Computed values

Compound  Symmetry  System  Theory  Remark  Result
Au₃AgIn₅(100) slab  I4̄m2, #119  9.2 Å film  DFT-r2SCAN  -  density of states N(E) averaged over approximately E_F ± 0.2 eV 0.390 states/eV per atom
SrRuSb2  P4/nmm  (100) surface, 10.9 Å film  DFT-PBEsol  -  density of states N(E) averaged over approximately E_F ± 0.2 eV 0.872 states/eV per atom
ZrS₃  P2₁/m, #11  lanthanum atom occupying a zirconium lattice site (La_Zr), 1 in 8  DFT (LDA)  -  total spin moment per cell 0.902 Bohr magnetons; maximum local spin moment 0.057 Bohr magnetons
CoCu₂(001) slab  P2/m, #10  12.3 Å film  PET-OMat-S (machine-learned potential)  -  surface energy 1.85 J/m²
AgCu2VSe4  P-42m  neutral Ag-on-Cu antisite, 32-atom cell, from the pure elements  SevenNet-0 (machine-learned potential)  -  formation energy 0.47 eV
RhCu₄Zn₅(110) slab  P4/mmm, #123  6.3 Å film  rev-vdW-DF2  doubtful: it includes the strain energy of another functional's geometry  surface energy 1.37 J/m²
Pt₅Ag₃  Cmmm, #65  lithium atom occupying a silver lattice site (Li_Ag) (next to 2 Ag and 10 Pt), 16.7% Li  DFT-HSE06  -  density of states N(E) averaged over approximately E_F ± 0.4 eV 0.569 states/eV per atom
ZrNiSi  I4/mmm, #139  -  DFT-PBEsol  -  softest optical mode frequency at q = 0 (negative if unstable) 152.7 cm-1
CaZn₇O₈  P3m1, #156  lithium atom occupying a zinc lattice site (Li_Zn) (site 1 of 3), 14.3% Li  DFT-PBEsol  doubtful  total spin moment per cell 0.160 Bohr magnetons; maximum local spin moment 0.019 Bohr magnetons
Ba₄BiI₅  Immm, #71  neutral vacant iodine site (Va_I) (6-fold site), 30-atom cell, from the pure elements  DFT-HSE06  -  formation energy 3.59 eV
NbTe4  P4/mcc  (100) surface, 13.0 Å film  r2SCAN+SOC  -  electron work function 4.90 eV
ZrNiAuAl  P-6m2  Pd substituting for Ni, 1 in 8  TM  doubtful: it includes the strain energy of another functional's geometry  energy of substitution -0.41 eV
InGa₂TeSe₂  P3m1, #156  phosphorus atom occupying a tellurium lattice site (P_Te) (site 2 of 2), 1 in 8  HSE06+D3(BJ)  -  calculated maximum gap around the Fermi energy 0.528 eV; calculated E_gap (HOMO-LUMO) 0.000 eV; maximum local spin moment 0.178 Bohr magnetons
Ti2PdS6  P-1  sheet, 3 layers  rVV10  -  ionization energy 5.78 eV
Rb₂Cd₂OSe₂  C2/m, #12  antimony atom occupying a selenium lattice site (Sb_Se), 1 in 8  r2SCAN+D3(BJ)-ATM  doubtful  total spin moment per cell 0.333 Bohr magnetons; maximum local spin moment 0.103 Bohr magnetons
Cs₃Rb₂I₅  C2/m, #12  -  mBEEF  -  calculated band gap E_g 4.76 eV
TiRuO₃  R3̄, #148  neutral boron interstitial defect (Bᵢ), 40-atom cell, from the pure elements  DFT (LDA)  doubtful: it includes the strain energy of another functional's geometry  formation energy 0.94 eV
Mn₃Fe₂Co  Cmm2, #35  -  MEAM (force field)  -  isotropic shear modulus μ (Hill approximation) 51.58 GPa; Hill-averaged Young's modulus 139.8 GPa; Hill-averaged Poisson ratio 0.355; longitudinal acoustic velocity (polycrystalline average) 5.408 km s⁻¹; polycrystalline transverse sound velocity 2.564 km s⁻¹; Debye temperature (elastic) 376.9 K
MgCu₃Ga₂(101̄0) slab  P6₃/mmc, #194  7.2 Å film  DFT-HSE06  doubtful: it includes the strain energy of another functional's geometry  surface energy 1.28 J/m²
Cs₃H₂F(100) slab  I4/mmm, #139  10.8 Å film  DFT-PBEsol  -  surface energy 0.24 J/m²
Sc3Bi2Se  C2/m  neutral Bi vacancy (site 2 of 3), 36-atom cell  DFT-r2SCAN  -  density of states N(E) averaged over approximately E_F ± 0.4 eV 0.483 states/eV per atom
AgCu₂Al(100) slab  Pmmn, #59  4.3 Å film  DFT-PBEsol  -  surface energy 1.30 J/m²
Pt5Cu  Cmmm  (010) surface, 5.8 Å film  DFT-r2SCAN  -  surface energy 1.92 J/m²
V₅W₂Cr(100) slab  I4/mmm, #139  6.3 Å film  DFT-PBEsol  -  electron work function 4.92 eV